Computed values

| Compound | Space group | System | Method | Remark | γ_surf [J/m2] | experiment |
|---|---|---|---|---|---|---|
| Au2CuSn3 intermetallic | P-3m1, No. 164 | (10-10) surface, thickness t = 3.7 Å | r2SCAN | doubtful: it includes the strain energy of another functional's geometry | 0.59 | - |
| AlB2-type CrB2 | P6/mmm | (11-20) surface, 7.4 Å film | PBEsol | - | 2.82 | - |
| β-Y2Si2O7(110) | - | thickness t = 10.8 Å | SevenNet-0 (machine-learned potential) | - | 0.98 | - |
| 4H-Cu(0001) | P6_3/mmc, No. 194 | thickness t = 6.2 Å | PBEsol | - | 1.62 | Cu (Fm-3m): mean surface energy 1.65 J/m² (solid-vapour) |
| CoNiGeSi | Pmc21 | (010) surface, 5.9 Å film | PBEsol | doubtful: it includes the strain energy of another functional's geometry | 2.21 | - |
| MgZnO2 (magnesium zinc oxide) | Pmmn, No. 59 | (100) surface, thickness t = 7.6 Å | rigid-ion Morse (force field) | - | 1.98 | - |
| B8 MgTe(10-10) | - | thickness t = 18.3 Å | AM05 | - | 0.52 | - |
| Cd2STe | P3m1 | (11-20) surface, 6.5 Å film | PBEsol | - | 0.26 | - |